Q: What does DFT-PBE give for trigonal Al2 Ga1 N4 Y1 in No. 156 (-3% uniaxial deformation along [0001])?
A: The energy difference ΔE with respect to the unstrained lattice is 9.069 meV/atom and the σ (uniaxial, tension positive) is -7.196 GPa.

Q: What does PET-OMAD-S (machine-learned potential) give for monoclinic Ga1 N3 Sc1 Y1 in No. 8 (-2% isotropic strain within the (001) plane)?
A: The energy difference ΔE with respect to the unstrained lattice is 11.28 meV/atom and the mean biaxial stress (tension positive) is -7.864 GPa.

Q: What does PET-OMat-S+D3(BJ) (machine-learned potential) give for monoclinic Ni1 Ru1 Si2 in No. 4 (-2.4% isotropic strain within the (001) plane)?
A: The energy difference ΔE with respect to the unstrained lattice is 16.42 meV/atom and the mean biaxial stress (tension positive) is -9.680 GPa.

Q: What does MACE-MPA-0 (machine-learned potential) give for hexagonal N2 W1 Zr1 in No. 174 (-1% isotropic strain within the (10-10) plane)?
A: The energy difference ΔE with respect to the unstrained lattice is -2.801 meV/atom and the mean biaxial stress (tension positive) is 0.042 GPa.

Q: What does MACE-MPA-0 (machine-learned potential) give for monoclinic Ni5 S8 in No. 12 (+2% isotropic strain within the (001) plane)?
A: The energy difference ΔE with respect to the unstrained lattice is 4.884 meV/atom and the mean biaxial stress (tension positive) is 2.415 GPa.

Task: estimate the PET-OMAD-S (machine-learned potential) result for tetragonal Al2 As3 Ga2 P1 in No. 115 (-1% isotropic strain within the (001) plane).
Answer: energy difference ΔE with respect to the unstrained lattice 1.457 meV/atom and mean biaxial stress (tension positive) -1.065 GPa

Q: What does rev-vdW-DF2 give for trigonal H1 Si3 in No. 164 (-1% isotropic strain within the (0001) plane)?
A: The energy difference ΔE with respect to the unstrained lattice is 2.219 meV/atom and the mean biaxial stress (tension positive) is -1.939 GPa.

Task: estimate the PET-OMAD-S (machine-learned potential) result for orthorhombic N2 Ta1 V1 in No. 44 (-4.5% uniaxial deformation along [010]).
Answer: energy difference ΔE with respect to the unstrained lattice 44.48 meV/atom and σ (uniaxial, tension positive) -33.52 GPa

Task: estimate the DFT-PBEsol result for K2PtH4 in I4/mmm (-0.8% uniaxial strain along [100]).
Answer: energy difference ΔE with respect to the unstrained lattice 0.112 meV/atom and σ (uniaxial, tension positive) -0.173 GPa

Q: What does PET-OMAD-S (machine-learned potential) give for monoclinic Ge7 Si6 Sn1 in No. 5 (-0.5% isotropic strain within the (100) plane)?
A: The energy difference ΔE with respect to the unstrained lattice is 0.440 meV/atom and the mean biaxial stress (tension positive) is -0.632 GPa.

Q: What does optB86b-vdW give for rhombohedral Mo1 Se1 Te1 in No. 160 (-1.2% isotropic strain within the (0001) plane)?
A: The energy difference ΔE with respect to the unstrained lattice is 3.739 meV/atom and the mean biaxial stress (tension positive) is -2.210 GPa.

Task: estimate the DFT-PBEsol result for GeSi2O6 in C222 (-2.4% biaxial strain in the (001) plane).
Answer: energy difference ΔE with respect to the unstrained lattice 6.156 meV/atom and mean biaxial stress (tension positive) -2.732 GPa

Q: What does DFT (r2SCAN) give for hexagonal La2 S1 Se2 in No. 187 (-2.4% isotropic strain within the (10-10) plane)?
A: The energy difference ΔE with respect to the unstrained lattice is 9.162 meV/atom and the mean biaxial stress (tension positive) is -1.785 GPa.

Task: estimate the MACE-MPA-0 (machine-learned potential) result for tetragonal Hg2 Lu1 Mn1 in No. 123 (-1% isotropic strain within the (100) plane).
Answer: energy difference ΔE with respect to the unstrained lattice 0.838 meV/atom and mean biaxial stress (tension positive) -0.589 GPa

Q: What does DFT-PBEsol give for monoclinic Ge3 N8 Si3 in No. 9 (-1% isotropic strain within the (100) plane)?
A: The energy difference ΔE with respect to the unstrained lattice is 2.937 meV/atom and the mean biaxial stress (tension positive) is -3.978 GPa.

Q: What does PET-MAD-S 1.6 (machine-learned potential) give for tetragonal Ba2 O6 Sn1 Ti1 in No. 99 (-0.5% isotropic strain within the (001) plane)?
A: The energy difference ΔE with respect to the unstrained lattice is 0.675 meV/atom and the mean biaxial stress (tension positive) is -1.615 GPa.

Q: What does MACE-MPA-0 (machine-learned potential) give for Li2TaNbO6 in R-3 (+2.4% uniaxial strain along [0001])?
A: The energy difference ΔE with respect to the unstrained lattice is 3.884 meV/atom and the σ (uniaxial, tension positive) is 4.767 GPa.

Task: estimate the GFN1-xTB (tight binding) result for rhombohedral C1 N6 Ti7 in No. 166 (+2.4% uniaxial deformation along [0001]).
Answer: energy difference ΔE with respect to the unstrained lattice 4.841 meV/atom and σ (uniaxial, tension positive) 6.725 GPa

Task: estimate the DFT-PBE result for orthorhombic Cd1 O3 Zn2 in No. 36 (+2% isotropic strain within the (001) plane).
Answer: energy difference ΔE with respect to the unstrained lattice 5.493 meV/atom and mean biaxial stress (tension positive) 3.147 GPa

Task: estimate the optB86b-vdW result for CuZn2ScSe4 in I-42m (-3% biaxial strain in the (001) plane).
Answer: energy difference ΔE with respect to the unstrained lattice 7.144 meV/atom and mean biaxial stress (tension positive) -1.641 GPa

Task: estimate the SevenNet-l3i5 (machine-learned potential) result for cubic caesium lead bromide in No. 221 (-1.6% uniaxial deformation along [111]).
Answer: energy difference ΔE with respect to the unstrained lattice 0.381 meV/atom and σ (uniaxial, tension positive) -0.173 GPa

Task: estimate the AM05 result for rhombohedral gallium monophosphide (GaP) in No. 166 (+2% isotropic strain within the (11-20) plane).
Answer: energy difference ΔE with respect to the unstrained lattice 8.805 meV/atom and mean biaxial stress (tension positive) 3.258 GPa

Task: estimate the DFT-PBEsol result for monoclinic Ag3 In8 Ni1 in No. 5 (+1% [001] uniaxial strain, lateral dimensions fixed).
Answer: energy difference ΔE with respect to the unstrained lattice 0.547 meV/atom and σ (uniaxial, tension positive) 0.979 GPa

Task: estimate the SevenNet-0 (machine-learned potential) result for orthorhombic Nb1 O8 Ta1 V2 in No. 71 (+1.6% [001] uniaxial strain, lateral dimensions fixed).
Answer: energy difference ΔE with respect to the unstrained lattice 1.556 meV/atom and σ (uniaxial, tension positive) 2.787 GPa

Q: What does vdW-DF-cx give for AuHgPb8 in C222 (+3% biaxial strain in the (010) plane) (remark: doubtful: it includes the strain energy of another functional's geometry)?
A: The energy difference ΔE with respect to the unstrained lattice is 21.77 meV/atom.

Task: estimate the SevenNet-0 (machine-learned potential) result for monoclinic Au1 Bi4 Cu1 Sn4 in No. 5 (+2.4% isotropic strain within the (001) plane).
Answer: energy difference ΔE with respect to the unstrained lattice 4.716 meV/atom and mean biaxial stress (tension positive) 1.098 GPa

Q: What does DFT (LDA) give for monoclinic Ge2 Se1 Te1 in No. 11 (shear strain of +2.4% between the [010] and [100] directions)?
A: The energy difference ΔE with respect to the unstrained lattice is 2.764 meV/atom and the τ is 1.532 GPa.

Task: estimate the DFT-PBE result for tetragonal barium metatitanate ((100) biaxial strain, ε_∥ = +2.4%, ε_⊥ = 0) (remark: doubtful: it includes the strain energy of another functional's geometry).
Answer: energy difference ΔE with respect to the unstrained lattice -9.527 meV/atom

Q: What does SevenNet-l3i5 (machine-learned potential) give for rhombohedral C2 Co1 Fe1 O6 in No. 148 ((0001) biaxial strain, ε_∥ = -2.4%, ε_⊥ = 0)?
A: The energy difference ΔE with respect to the unstrained lattice is 11.79 meV/atom and the mean biaxial stress (tension positive) is -8.373 GPa.

Task: estimate the MEAM (force field) result for face-centered cubic platinum ((001) biaxial strain, ε_∥ = -1.5%, ε_⊥ = 0).
Answer: energy difference ΔE with respect to the unstrained lattice 13.71 meV/atom and mean biaxial stress (tension positive) -10.19 GPa

Q: What does DFT-PBEsol give for orthorhombic Mo1 W1 in No. 65 (+1.5% uniaxial deformation along [001]) (remark: doubtful)?
A: The energy difference ΔE with respect to the unstrained lattice is 3.281 meV/atom.

Q: What does MACE-MPA-0 (machine-learned potential) give for Co2IrNiAs2 in P-62m (+2% biaxial strain in the (0001) plane) (remark: doubtful: it relaxed to a cell whose proportions differ from the given one's by over 8%)?
A: The energy difference ΔE with respect to the unstrained lattice is 5.980 meV/atom and the mean biaxial stress (tension positive) is 3.184 GPa.